Simulation summary

ZrRuSi (No. 62), -1.2% uniaxial strain along [001] by PBEsol -> DOS within ~0.4 eV of E_F 0.528 states/eV per atom, strain energy 0.793 meV/atom, stress along the uniaxial loading direction (positive for tension) -1.278 GPa